| Compound | Symmetry | Functional | E_f [eV atom⁻¹] |
|---|---|---|---|
| Cs₂I₄Pd | #123 | r2SCAN+rVV10 | -1.11 |
| Cs₃F₆Lu | #14 | DFT (r2SCAN) | -3.55 |